Calculated properties

According to r²SCAN, the (110) face of ordered Zr₀.₅Ti₀.₅Fe in P4/mmm, No. 123 (4.3-Å-thick slab) (remark: doubtful) has a specific surface energy of 1.78 J m-2.